{"compound": "monoclinic Hf₆Si₂BC", "space_group": "C2/m", "method": "DFT-r2SCAN", "density of states within about 0.2 eV of the Fermi energy [states/eV per atom]": 0.475}